Simulation summary

According to r²SCAN, P substituting for Al at the Σ5 (310)[001] symmetric tilt grain boundary in CsCl-type NiAl (one solute atom per 0.78 nm²) (remark: not checked against measurements) has a minimum segregation energy over all sites, relative to a substitutional site in bulk NiAl (negative if bound) of -0.84 eV.